Computed values

With HSE06 on r2SCAN geometries, we obtain for an O atom (bonded to 1 In and 2 Ga; 3.08 Å from the defect) at an O vacancy (charge 0; the missing O was bonded to 1 In, 1 Ga and 1 Zn; nearest metals In at 1.7 Å, Zn at 2.0 Å, Ga at 2.1 Å, Zn at 2.8 Å and Ga at 3.1 Å) in amorphous InGaZnO4 generated with a cooling rate of 3 K/ps (remark: such values missed their lab check; a learned potential made the glass; it may ionize in a larger cell) a ¹⁷O QCC (C_Q) of 4.79 MHz.
Calculations on the activated complex for carbon diffusion into the (110) face of rhodium (1.6 carbon atoms nm⁻², on the path linking the energetically preferred surface and subsurface (to 2.15 Å depth) positions) with rev-vdW-DF2 yield a C vibrational frequency (lower of two transverse modes, frozen lattice) of 474 cm-1 and a C vib. freq. (fixed host, higher of 2 modes ⊥ to path) of 636 cm-1.
With PBE0-D3(BJ)//ωB97X-D3(BJ), we obtain for gaseous Hf(NMe2)(OH) (name: (dimethylamido)(hydroxo)hafnium) (remark: not checked against measurements) a VIE of 6.24 eV, an adiabatic ionisation potential (AIP) of 5.90 eV, an adiabatic electron affinity of 0.24 eV and an anion vertical detachment energy of 0.46 eV.
With LAK, we obtain for orthorhombic W3NiB3 in Cmcm (r2SCAN-optimized geometry with lattice parameters a < b < c) a ballistic conductance per unit area across the (001) plane of 0.472 ×10¹⁵ S/m², a ballistic conductance per unit area across the (100) plane of 0.471 ×10¹⁵ S/m², a ballistic conductance per unit area across the (010) plane of 0.533 ×10¹⁵ S/m², a ballistic conductance per unit area across the (110) plane of 0.485 ×10¹⁵ S/m², a ballistic conductance per unit area across the (101) plane of 0.473 ×10¹⁵ S/m² and a ballistic conductance per unit area across the (011) plane of 0.536 ×10¹⁵ S/m².
With PBE0-D3(BJ)//ωB97X-D3(BJ), we obtain for the gas-phase dissociative electron attachment e⁻ + PHEt → PEt + H⁻ (remark: not checked against measurements) a thermochemical onset at 0 K of 2.55 eV.
With B3LYP-D4/C-PCM, we obtain for the third transition state in the aqueous cleavage of the Ge-O bond of Ge(OH)3-OGe(OH)3 (a cluster model of GeO2) by HF2⁻ with NH4⁺ (3 further explicit waters, etchant at 1 mol/L, its parts already together, associative path; at this point: Ge-O breaks) a Ge–O_LG distance (LG: leaving group) of 2.702 angstrom and a magnitude of the unstable-mode frequency of 80 cm-1.
Calculations on an O atom (bonded to 2 In and 2 Zn; 3.93 Å from the defect) at interstitial H (charge +1; as a hydroxyl; nearest metals Ga at 2.4 Å, Zn at 2.5 Å, Ga at 3.2 Å, In at 3.3 Å and In at 3.6 Å) in In-Ga-Zn oxide (amorphous, 1:1:2 metal atomic ratio) with r2SCAN meta-GGA (remark: not checked against measurements; a learned potential made the glass; without the cell's charged background, about 0.2 eV higher per unit of positive charge; with the core hole its sign may differ) yield an initial-state oxygen 1s core-electron binding energy minus its mean value in the film without defects of 0.05 eV and an initial-state O 1s core-level binding energy shift relative to the same atom in the defect-free structure of 0.02 eV.
Calculations on the gas-phase reaction Y(OMe)3 + H2O → Y(OH)(OMe)2 + MeOH with transition-state theory on ωB97M-V//PBE0-D3(BJ) (remark: not checked against measurements; the saddle lies below the separated products; the reactants first form a complex; the barrier from the reactants' complex may be much higher; at the collision or kT/h limit) yield a log10 of the reaction frequency per molecule (s⁻¹) in 100 Pa of co-reactant at 300 °C of 6.9 and a log10 of the reaction frequency per molecule (s⁻¹) in 100 Pa of co-reactant at 400 °C of 6.9.
Calculations on the etch step (*O)3SiF + ClF3(g) → (*O)2SiF2 + *OClF2 (ClF3 breaking the Si-O back bond) on α-cristobalite SiO2(101) with 4.9 F per nm² (1.63 nm² cell) with HSE06-D3(BJ)//r2SCAN+rVV10 (remark: not checked against measurements; other bonds change too) yield a relative energy of the product (separated reactants = 0) of 0.47 eV.
Calculations on [Ta(CHO2)(OH)4(H2O)]⁰(aq) (distorted octahedral, singlet, ligand bound by 1 carboxyl O; ligand, in any protonation state: formate) with B3LYP-D4/C-PCM with no outer waters yield a highest harmonic frequency of 3830 cm-1.
Calculations on W-for-Ta substitution in amorphous Ru50Ta50 (averaged over sites) with r2SCAN meta-GGA (remark: this method missed its lab check; a learned potential made the glass; only 1 site gave a value; sites were chosen for an easy hop of the host's atom) yield a vacancy-hop activation energy relative to Ta self-diffusion (migration barrier difference minus binding energy) of 0.10 eV.
With RPBE on rescaled r2SCAN geometries, we obtain for an isolated [100] nanowire with a diameter of 0.57 nm, made of tetragonal WSi2 in I4/mmm (6 atoms per unit cell, composition W2Si4, T = 300 K, transport along the wire axis) (remark: not checked against measurements; partly reconstructed from the ideal cut; very sensitive to the Fermi level) a conductance in the ballistic limit of 1.18 G₀, an area-specific ballistic conductance G_bal/A of 0.358 ×10¹⁵ S/m², a per-area ballistic conductance ratio (G/A)/(G/A)_bulk of 2.74 and a fraction of bulk conductivity at the same constant scattering time of 1.55.
With PBEsol (partly with r2SCAN force constants) + T-matrix and Boltzmann transport, we obtain for the Te_As defect in zinc-blende InAs (q = +1, defect density 1×10²⁰ cm⁻³, RTA at 300 K, without phonon-carrier scattering) (remark: the same calculation in r2SCAN missed its lab check on dopants that give free carriers; the defect's scattering is probably a little low; the host's gap nearly or wholly closes in this functional) a frequency up to which the spectral thermal conductivity integrates to 50% of κ_lat of 0.93 THz and a phonon mean free path (MFP) at which cumulative κ reaches 50% of the total of 310 nm.
Calculations on an isolated pair of neutral Mg and W atoms (lowest electronic state found, head-on collision, by centre-of-mass energy) with scalar-relativistic PBE0 (remark: not checked against measurements; lacks spin-orbit coupling, which matters here) yield a minimum interatomic separation R_min in a collision at 1 eV of 2.140 angstrom, a minimum interatomic separation R_min in a collision at 3 eV of 1.949 angstrom, a minimum interatomic separation R_min in a collision at 10 eV of 1.633 angstrom, a minimum interatomic separation R_min in a collision at 30 eV of 1.315 angstrom and a minimum interatomic separation R_min in a collision at 100 eV of 1.020 angstrom.
Calculations on I in place of one Ti atom 1.3 Å below the Al-terminated γ-TiAl(110) surface (indices of the four-atom cell, I relaxes off the site) with rev-vdW-DF2 (remark: metastable, as the impurity lies lower away from the site) yield a height of I relative to the top atomic plane of the clean surface of 0.61 angstrom, an off-center displacement of I of 1.92 angstrom, a minimum I–Al interatomic distance of 2.92 angstrom, a minimum I–Ti interatomic distance of 3.26 angstrom, a partial charge on I from Bader analysis of -0.81 e and a maximum relaxation distance of any host atom of 0.52 angstrom.
With transition-state theory on r2SCAN+rVV10, we obtain for the reaction HfCp(NMe2)3 → C11H22HfN3* + H* (by C-H scission; HfCp(NMe2)3 = (cyclopentadienyl)tris(dimethylamido)hafnium) at a full inhibitor layer of acetic acid (bound by AcOH → C2H3O2* + ½ H2; 7.6 per nm²), less one molecule per cell, on bare Ru(0001) (1.57 nm² cell, gas at 10 Pa) (remark: not checked against measurements; with estimated vibrations) an Arrhenius Ea of the reaction from the adsorbed state at 250 °C of 1.17 eV, a log10 of the first-order pre-exponential factor for reaction of the adsorbed species in s⁻¹ at 250 °C of 8.4, a log10 of the rate constant from the adsorbed state in s⁻¹ at 250 °C of -2.9 and a log10 of the reaction probability at 250 °C of -16.8.